Compound	Case	Theory	Mean O–B distance (defect O to 2 B neighbours) [angstrom]	Silicon–oxygen bond distance in the defect center [angstrom]
cubic BN	silicon incorporated on the boron sublattice neighboring oxygen incorporated on the nitrogen sublattice, q = 0, point group Cs	RPBE at r²SCAN's lattice	1.439	1.690